Simulation summary

r2SCAN+rVV10 predicts that a free-standing (001) film of 6 cation layers cut from polar orthorhombic (Pca21) Hf0.5Zr0.5O2 (polar axis c, Hf and Zr in alternate planes, at -3% biaxial strain, with 1 × (OH⁻ added on the positive face and H⁺ added on the negative face) per 25 Å² cell) (remark: not checked against measurements) has a relative polar displacement (film center/bulk, along P_bulk) of 102 %, a magnitude of the in-plane cation off-centering relative to the anions at the slab center of 0.010 Å and a polar displacement of cations relative to anions at the film center, toward the positive surface of 0.315 Å.
r2SCAN+rVV10 gives a freestanding (111)-oriented ZrO2 thin film 3 cation layers thick, cut from the ferroelectric orthorhombic Pca2_1 phase (polar axis c, 1×2 cell, with 1 × (O²⁻ added on the positive face and O²⁻ taken off on the negative face) per 92 Å² cell) (remark: not checked against measurements) a relative polar displacement (film center/bulk, along P_bulk) of 93 %, a magnitude of the in-plane cation off-centering relative to the anions at the slab center of 0.216 Å and a polar displacement of cations relative to anions at the film center, toward the positive surface of 0.159 Å.
r2SCAN+rVV10 gives a free-standing (110) film of 5 cation layers cut from polar orthorhombic (Pmn21) HfO2 (indexed on a 3.4 × 5.1 × 3.8 Å cell, with 4 H2O taken up on each face per 47 Å² cell) (remark: not checked against measurements) a relative polar displacement (film center/bulk, along P_bulk) of 97 %, a magnitude of the in-plane cation off-centering relative to the anions at the slab center of 0.305 Å and a magnitude of the out-of-plane cation–anion polar displacement at the film center of 0.000 Å.
r2SCAN+rVV10 predicts that a free-standing (10-10) film of 4 cation layers cut from wurtzite (P63mc) GaN (bare) (remark: not checked against measurements) has a relative polar displacement (film center/bulk, along P_bulk) of 105 %, a magnitude of the in-plane cation off-centering relative to the anions at the slab center of 0.674 Å and a magnitude of the out-of-plane cation–anion polar displacement at the film center of 0.000 Å.
r2SCAN+rVV10 gives an isolated ZnO(10-10) slab of 6 cation planes built from the P6_3mc wurtzite phase (2×1 cell, with 2 × (O replaced by NH) on each face per 34 Å² cell) (remark: not checked against measurements) a relative polar displacement (film center/bulk, along P_bulk) of 101 %, a magnitude of the in-plane cation off-centering relative to the anions at the slab center of 0.630 Å and a magnitude of the out-of-plane cation–anion polar displacement at the film center of 0.000 Å.
r2SCAN+rVV10 gives a free-standing (11-20) film of 10 cation layers cut from wurtzite (P63mc) AlN (bare) (remark: not checked against measurements) a relative polar displacement (film center/bulk, along P_bulk) of 100 %, a magnitude of the in-plane cation off-centering relative to the anions at the slab center of 0.586 Å and a magnitude of the out-of-plane cation–anion polar displacement at the film center of 0.000 Å.